Sn2CuCa8 (C2/m) | r²SCAN | g(E_F): 0.48 per eV per atom
Ca2LaRuO6 (P21/c) | r²SCAN | Neel temperature: 25 K | magnetic transition temperature (MFA): 44 K | Weiss temperature: -103 K | magnon bandwidth: 13 meV | spin-wave velocity v_sw (maximum): 8.9 km/s | lowest magnon velocity: 2.0 km/s; vs observed: Néel temperature 11.5 K (double perovskite)
CsRbZrO3 (C2/c) | r²SCAN | electric field gradient (EFG) V_zz at cesium nuclei: -10.0 ×10²¹ V/m² | Cs-site field-gradient asymmetry parameter: 0.85 | Cs quadrupolar coupling magnitude: 0.831 MHz | max. NQR freq. (Cs): 0.164 MHz | electric field gradient (EFG) V_zz at rubidium nuclei: 5.41 ×10²¹ V/m² | Rb-site field-gradient asymmetry parameter: 0.83
BaTaBF10 (P2/c) | r²SCAN | formation energy from the elements: -3.6 eV/atom
DyErAg2Te4 (Cmm2) | r2SCAN+rVV10 shifted to the HSE06 gap | refractive index extrapolated to infinite wavelength: 3.09 | electronic dielectric constant: 9.54 | real refractive index (589 nm): 3.76 | long-wavelength refractive-index anisotropy: 0.087 | Δn at 589 nm: 0.078 | direct absorption onset at α = 1 μm⁻¹: 1.92 eV
Au15Ag2Ba2 (R-3m) | r²SCAN | number of 5p electrons per barium atom in filled states: 6.0 | occupied Ba 5p band center relative to the Fermi level: -13.70 eV | number of 4d electrons per silver atom in filled states: 9.9 | occupied Ag 4d band center relative to the Fermi level: -4.54 eV | number of 5d electrons per gold atom in filled states: 9.8 | occupied Au 5d band center relative to the Fermi level: -4.43 eV
LuBa2S3Br (P4/nmm) | r2SCAN+rVV10 shifted to the HSE06 gap | ordinary index n_o at 589 nm (E ⊥ c): 2.24 | refractive index at 589 nm for light polarized along c: 2.22
Al5Cu3Y2 (Ibam) | r²SCAN | electric field gradient (EFG) V_zz at yttrium nuclei: 3.85 ×10²¹ V/m² | Y-site field-gradient asymmetry parameter: 0.08
OsBa3LiO6 (R-3c) | r²SCAN | E_above_hull: 0.0 meV/atom | cohesive energy per atom: 5.38 eV/atom | mass density: 6.81 g/cm^3 | E_form (SOC): -2.393 eV/atom
Ca3Si4 (Immm) | r²SCAN | small-sphere absorption in water over the 400–700 nm range: 11 μm²/μm³ | small-sphere absorption in water over the 700–1350 nm range: 13 μm²/μm³
Ga5Zn2Ti5 (C2/m) | r²SCAN | perceptual lightness L*: 76 | CIELAB a*: 0.00 | CIELAB b*: 5 | C*_ab: 5
ZnNa2GeO4 (Pc) | r²SCAN | elastic constant C46: -0.9 GPa